r²SCAN + spin-orbit coupling predicts that triclinic C₁₄H₁₃AgBF₄N₅ (space group P1̄) has a valence spin splitting of 0.00 meV, a valence spin splitting coefficient α of 0.00 eV Å, a conduction spin splitting of 0.00 meV and a conduction spin splitting coefficient α of 0.00 eV Å.

r²SCAN + spin-orbit coupling gives tetragonal K₂MgBr₂Cl₂ (space group I4/mmm) a valence spin splitting of 0.00 meV, a valence spin splitting coefficient α of 0.00 eV Å, a conduction spin splitting of 0.00 meV and a conduction spin splitting coefficient α of 0.00 eV Å.

r²SCAN + spin-orbit coupling gives trigonal Pd₃P₂Se₆S₂ (space group P3̄m1) a valence spin splitting of 0.00 meV, a valence spin splitting coefficient α of 0.00 eV Å, a conduction spin splitting of 0.00 meV and a conduction spin splitting coefficient α of 0.00 eV Å.

r²SCAN + spin-orbit coupling gives tetragonal Sr₃Lu₂O₆ (space group I4/mmm) a valence spin splitting of 0.00 meV, a valence spin splitting coefficient α of 0.00 eV Å, a conduction spin splitting of 0.00 meV and a conduction spin splitting coefficient α of 0.00 eV Å.

r²SCAN + spin-orbit coupling predicts that tetragonal Rb₄SiS₄ (space group P4₂/nmc) has a valence spin splitting of 0.00 meV, a valence spin splitting coefficient α of 0.00 eV Å, a conduction spin splitting of 0.00 meV and a conduction spin splitting coefficient α of 0.00 eV Å.

r²SCAN + spin-orbit coupling predicts that orthorhombic SrMgSi (space group Pnma) has a valence spin splitting of 0.00 meV, a valence spin splitting coefficient α of 0.00 eV Å, a conduction spin splitting of 0.00 meV and a conduction spin splitting coefficient α of 0.00 eV Å.

r²SCAN + spin-orbit coupling predicts that monoclinic difluorobenzene (space group P2₁/c) has a valence spin splitting of 0.00 meV, a valence spin splitting coefficient α of 0.00 eV Å, a conduction spin splitting of 0.00 meV and a conduction spin splitting coefficient α of 0.00 eV Å.

r²SCAN + spin-orbit coupling predicts that KTl2In3Cl6 (space group C2/m) has a valence spin splitting of 0.00 meV, a valence spin splitting coefficient α of 0.00 eV Å, a conduction spin splitting of 0.00 meV and a conduction spin splitting coefficient α of 0.00 eV Å.

r²SCAN + spin-orbit coupling gives tetragonal ZnPdF₄ (space group I4̄) a valence spin splitting of 4 meV and a conduction spin splitting of 0.00 meV.

r²SCAN + spin-orbit coupling gives monoclinic Li₅Hf₂F₁₃ (space group C2/m) a valence spin splitting of 0.00 meV, a valence spin splitting coefficient α of 0.00 eV Å, a conduction spin splitting of 0.00 meV and a conduction spin splitting coefficient α of 0.00 eV Å.

r²SCAN + spin-orbit coupling gives C12H12N2O8U (space group P-1) a valence spin splitting of 0.00 meV, a valence spin splitting coefficient α of 0.00 eV Å, a conduction spin splitting of 0.00 meV and a conduction spin splitting coefficient α of 0.00 eV Å.

r²SCAN + spin-orbit coupling gives rhombohedral K₃Y₃HfSe₈ (space group R3̄m) a valence spin splitting of 0.00 meV, a valence spin splitting coefficient α of 0.00 eV Å, a conduction spin splitting of 0.00 meV and a conduction spin splitting coefficient α of 0.00 eV Å.

r²SCAN + spin-orbit coupling gives monoclinic HfTeO₅ (space group C2/c) a valence spin splitting of 0.00 meV, a valence spin splitting coefficient α of 0.00 eV Å, a conduction spin splitting of 0.00 meV and a conduction spin splitting coefficient α of 0.00 eV Å.

r²SCAN + spin-orbit coupling gives orthorhombic HgCl₂·H₂O (space group Cmc2₁) a valence spin splitting of 5 meV and a conduction spin splitting of 0.00 meV.

r²SCAN + spin-orbit coupling predicts that triclinic Ca₃SiO₄Br₂ (space group P1̄) has a valence spin splitting of 0.00 meV, a valence spin splitting coefficient α of 0.00 eV Å, a conduction spin splitting of 0.00 meV and a conduction spin splitting coefficient α of 0.00 eV Å.

r²SCAN + spin-orbit coupling gives K2S3O6 (space group Pnma) a valence spin splitting of 0.00 meV, a valence spin splitting coefficient α of 0.00 eV Å, a conduction spin splitting of 0.00 meV and a conduction spin splitting coefficient α of 0.00 eV Å.